## LiSrBi in P4/nmm, (100) surface, 4.8 Å film
PBEsol results
electron affinity χ: 2.59 eV

## ordered PbS$_{0.5}$Se$_{0.5}$, ultrathin sheet
r2SCAN results
remark: doubtful
electron affinity χ: 2.68 eV